Computed values

Ti2AlC MAX phase (space group P63/mmc) by LDA → average DOS within approximately ±0.2 eV of the Fermi level 0.328 states/eV per atom
Sc₂BC₂ (space group I4/mmm) by AM05 → average DOS within approximately ±0.2 eV of the Fermi level 0.363 states/eV per atom